Pd4In3 (R-3) by r²SCAN+D3(BJ)-ATM => density of states within about 0.4 eV of the Fermi energy 0.345 states/eV per atom
In4Al2N3Sb3 (P3m1) by rev-vdW-DF2 => density of states within about 0.4 eV of the Fermi energy 0.366 states/eV per atom